Computed values

Be on Al's site next to interstitial H in wurtzite AlN (space group P63mc) (charge -1, spin 1/2, about Cs symmetry, nucleus: N with 4 Al at 1.87 to 1.92 Å and 1 H at 2.14 Å, 2.14 Å from the atom with the most spin) was studied in r2SCAN on HSE06 geometries (remark: this charge is never the stable one), where its ¹⁴N quadrupole coupling constant e²qQ/h equals 0.14 MHz and its local spin population from Voronoi analysis equals 0.053 electrons.